Simulation summary

With r2SCAN, we obtain for an O atom (bonded to 2 In, 1 Ga and 1 Zn; 3.20 Å from the defect) at an O vacancy (charge 0; the missing O was bonded to 2 In and 1 Ga; nearest metals Ga at 1.6 Å, In at 1.8 Å, In at 2.4 Å, Ga at 3.4 Å and In at 3.6 Å) in low-density a-InGaZnO4 model with ρ = 4.75 g·cm⁻³ (remark: not checked against measurements; a learned potential made the glass; with the core hole its sign may differ) an initial-state O 1s binding-energy shift (relative to its element's mean in the defect-free film) of 0.23 eV and an initial-state O 1s binding-energy shift (relative to the same atom without the defect) of -0.21 eV.
With rev-vdW-DF2//PBE0-D3(BJ), we obtain for the gas-phase reaction Al(C2H5)2(EtCp) → Al(cyclo[C(CH2)CHCHCHCH])(C2H5)2 + CH3 (remark: not checked against measurements) a reaction enthalpy at 298 K of 293.0 kJ/mol.
With r2SCAN, we obtain for silver at the zirconium position (Ag(Zr)) in ferroelectric orthorhombic zirconia a Bader charge of the Ag atom (defect charge +1) of 1.47 e, a Bader charge of the Ag atom (defect charge 0) of 1.35 e, a Bader charge of the Ag atom (defect charge -1) of 1.24 e, a Bader charge of the Ag atom (defect charge -2) of 1.04 e and a Bader charge of the Ag atom (defect charge -3) of 0.70 e.
Calculations on C on O's site in HfZrO4 (space group Pc) (an ordered alloy, in its lowest form at each charge) with r2SCAN (remark: not checked against measurements) yield a relaxation volume (charge +3, Fermi level at the valence band top) of 7.3 Å³ and a relaxation volume (charge +3, Fermi level at the conduction band bottom) of 13.6 Å³.